Computed values

Ba3In2WO9 (P-3m1) was studied in r2SCAN+rVV10, where its net spin moment equals 0.0 μB per atom. Within r²SCAN, arsenopyrite-type RuSbTe (P21/c) is found to have an average volume per atom of 22 Å^3/atom. Within r²SCAN, Ag2F5 (P-1) is found to have a maximum on-site magnetic moment of 0.43 μB and a magnetic polarization J of 0.00 T. Within r²SCAN, AcFe2H6 (P6/mmm) is found to have a density ρ of 6.78 g/cm³, an energy above the lowest-energy combination of other phases of -40 meV/atom, a cohesive energy Ec of 3.32 eV/atom and a DOS(EF) of 0.08 per eV per atom.